First-principles data

formula  symmetry  case  measured  functional  remark  calculated smallest direct gap [eV]
Hf₂CSe(112̄0) surface  R3m, No. 160  d_slab = 5.1 Å  -  HSE03  doubtful: the gap is so narrow that the bands may be crossed or inverted  0.122
indium aluminum nitride (In₂AlN₃)  I4̄m2, No. 119  -  -  r²SCAN-L  -  0.688
indium aluminum sulfide (InAlS₂)  C2/m, No. 12  (110)-oriented surface, d_slab = 15.2 Å  -  HLE17  -  1.198
calcium zirconium oxide (Ca₂ZrO₄)  Pbam, No. 55  (100)-oriented surface, d_slab = 11.4 Å  -  HISS  -  4.475
magnesium lead tin selenide (MgPbSnSe₃)  P3m1, No. 156  (112̄0)-oriented surface, d_slab = 4.1 Å  -  HSEsol  -  2.670
zinc selenide (ZnSe)  Pmmn, No. 59  (100)-oriented surface, d_slab = 8.0 Å  bulk ZnSe (F-43m): band gap 2.67 eV (300 K, direct)  SCAN+rVV10  -  2.233
NaLi₄NBr₂(112̄0) surface  R3̄m, No. 166  d_slab = 7.6 Å  -  r²SCAN+D3(BJ)-ATM  -  1.693
RbPS₃(110) surface  Immm, No. 71  d_slab = 21.4 Å  -  HSE06 hybrid DFT  -  3.013
lead tin mercury sulfide (Pb₂Sn₂HgS₅)  Cm, No. 8  -  -  HSE06 hybrid DFT  -  1.034
B₂NP  R3m, No. 160  -  -  HSE06 hybrid DFT  -  2.301
calcium nickel oxide (CaNiO₃)  R3̄c, No. 167  (112̄0)-oriented surface, d_slab = 8.0 Å  -  HSE06 hybrid DFT  doubtful  0.901
calcium bismuth fluoride (Ca₂BiF)  P2₁/c, No. 14  -  -  r²SCAN+D3(BJ)-ATM  -  1.511